Task: estimate the DD-PBE0 on HSE06 geometries result for Ti on In's site next to a vacancy of In in bixbyite In2O3 in Ia-3 (charge -1, spin 1/2, on the In site with 6 O at a mean 2.18 Å and the In site with 6 O at a mean 2.19 Å, about C1 symmetry, nucleus: In with 6 O at 2.16 to 2.20 Å, 2.2 Å from the atom with the most spin) (remark: this charge is never the stable one).
Answer: indium-115 quadrupole coupling constant eQV_zz/h 169 MHz and ∫(ρ↑ − ρ↓) dV over the atom's Voronoi cell -0.006 electrons

Task: estimate the DD-PBE0 on HSE06 geometries result for a complex of antisite Zn on the Ga sublattice and an Al dopant on a Ga site in InGaZnO<sub>4</sub> in P2/m (Ga and Zn ordered in rows, charge 0, spin 1/2, about Cs symmetry, nucleus: In with 6 O at 2.15 to 2.23 Å, 4.42 Å from the atom with the most spin, mean of 2 alike) (remark: the sign means little, as η is near 1).
Answer: indium-115 quadrupole coupling constant eQV_zz/h 153 MHz